First-principles data

compound & case & functional & remark & result \\
\hline
fluorinated monoclinic ZrO2(-111), with 18.0 F per nm² & etch step *ZrF4 + HCl(g) → *ZrF4-Cl + H (on 1 O) (HCl splitting its H-Cl bond), at a site with one Zr that starts bonded to O at 1.97, O at 1.99, O at 2.24, F at 2.02, F at 2.07, F at 2.16 and F at 2.36 Å, 1.33 nm² cell & r2SCAN+rVV10 & the saddle may be that of another motion; the surface is metastable, as it has a lower form; charges from the smooth valence density & Bader effective charge of the reacting Zr atom at the reaction's saddle point 2.71 e; Bader effective charge of the reacting O atom at the reaction's saddle point -1.38 e; Bader effective charge of the reacting Cl atom at the reaction's saddle point -0.58 e; Bader effective charge of the reacting H atom at the reaction's saddle point 0.72 e \\
β-ZrF4(100) & ligand transfer F* + SiHCl(CH3)2 → Cl* + SiHF(CH3)2, which hands Cl to a top Zr atom (originally bonded to 6 F), 1.54 nm² cell & r2SCAN+rVV10 & - & atomic charge of the reacting Zr atom at the transition state from Bader analysis 2.85 e; atomic charge of the reacting F atom at the transition state from Bader analysis -0.80 e; atomic charge of the reacting Si atom at the transition state from Bader analysis 2.88 e; atomic charge of the reacting Cl atom at the transition state from Bader analysis -0.63 e \\